Simulation summary

polar orthorhombic (Pca21) HfO2 with Al on 6.25% of the cation sites and compensating vacancies on 1.56% of the O sites, (111) film at +2% biaxial strain, one quasi-random Hf30Al2O63 cell
functional: HSE06 on r2SCAN+rVV10 geometries
remark: not checked against measurements
theoretical band gap (counting any defect levels): 5.38 eV

polar orthorhombic (Pca21) HfO2 with Y on 6.25% of the cation sites and compensating vacancies on 1.56% of the O sites, (001) film, 0% epitaxial strain, one Hf30Y2O63 SQS supercell
functional: HSE06 on r2SCAN+rVV10 geometries
remark: not checked against measurements
theoretical band gap (counting any defect levels): 4.94 eV